Be/O co-doped BP (Be: 10^18 cm⁻³, O: 10^16 cm⁻³, growth temperature: 1100 °C, anion share: 1) by VASP (PBEsol) -> log10 of the free hole concentration p in cm⁻³ 17.83, thermal ionisation energy of the acceptor 0.0710 eV
Ge, doped with 10^17.5 cm⁻³ Ga, grown at 600 °C by VASP (PBEsol) -> log10 of the free hole concentration p in cm⁻³ 18.79, thermal ionisation energy of the acceptor 0.00790 eV
4H-SiC crystal grown in hydrogen (10^−1 bar, 1350 °C, anion share 0.6) with Al incorporated at 10^18.3 cm⁻³ by VASP (PBEsol) (remark: hydrogen from H2 or its compound with the anion, whichever gives it the lower chemical potential) -> log10 of the free hole concentration p in cm⁻³ 17.67, thermal ionisation energy of the acceptor 0.160 eV, log₁₀ of the charge carried by compensating defects in e per cm³ 12.34, chemical-potential supersaturation -0.784 eV
GaAs, doped with 10^18.95 cm⁻³ Be, grown at 875 °C with anion share 1 by VASP (PBEsol) -> log10 of the free hole concentration p in cm⁻³ 18.94, log₁₀ of the charge carried by compensating defects in e per cm³ 17.02, chemical-potential supersaturation -0.811 eV
SnSe with 10^17 sodium dopant atoms per cubic centimetre, synthesized at 700 °C with the anion share set to 1 by our DFT code (r²SCAN) -> log10 of the free hole concentration p in cm⁻³ 20.40, thermal ionisation energy of the acceptor 0.00104 eV, decimal logarithm of the solubility in atoms per cubic centimetre 20.67, chemical-potential supersaturation -0.816 eV
WS₂ with 10^20.4 niobium dopant atoms per cubic centimetre, synthesized at 950 °C with the anion share set to 0.85 by VASP (PBEsol) -> log10 of the free hole concentration p in cm⁻³ 20.40, thermal ionisation energy of the acceptor 0.110 eV, chemical-potential supersaturation -0.327 eV
Ga-doped Si with a doping level of 10^19.47 cm⁻³ and a growth temperature of 1000 °C by HSE (25% exact exchange in Si, 33% in Ge) defect energies with mass action -> log10 of the free hole concentration p in cm⁻³ 19.47, log₁₀ of the charge carried by compensating defects in e per cm³ 12.33, chemical-potential supersaturation -0.120 eV
SnS, doped with 10^19.1 cm⁻³ Li, grown at 400 °C with anion share 1 by HSE (33% exact exchange) defect energies in mass action -> log10 of the free hole concentration p in cm⁻³ 19.12, log₁₀ of the charge carried by compensating defects in e per cm³ 13.44, chemical-potential supersaturation -0.165 eV
ZnTe with 10^17 phosphorus dopant atoms per cubic centimetre, synthesized at 700 °C with the anion share set to 0.4 by VASP (PBEsol) -> log10 of the free hole concentration p in cm⁻³ 17.84, thermal ionisation energy of the acceptor 0.0447 eV, chemical-potential supersaturation -0.881 eV
GaP with 10^17.24 zinc dopant atoms per cubic centimetre, synthesized at 650 °C with the anion share set to 0.5 by HSE (33% exact exchange) defect energies in mass action -> log10 of the free hole concentration p in cm⁻³ 17.20, chemical-potential supersaturation -0.452 eV
GaSb, doped with 10^17.8 cm⁻³ Be, grown at 700 °C with anion share 1 by our DFT code (r²SCAN) -> log10 of the free hole concentration p in cm⁻³ 17.93, chemical-potential supersaturation -1.04 eV
GaSb doped to 10^19.38 cm⁻³ with zinc, grown at 400 °C in 10^−1 bar of hydrogen with the anion chemical potential a fraction 1 of the way from the anion-poor to the anion-rich limit, and subsequently annealed at 400 °C by our DFT code (r²SCAN) -> log10 of the free hole concentration p in cm⁻³ 19.38, thermal ionisation energy of the acceptor 0.0106 eV, log₁₀ of the charge carried by compensating defects in e per cm³ 12.26, chemical-potential supersaturation -0.605 eV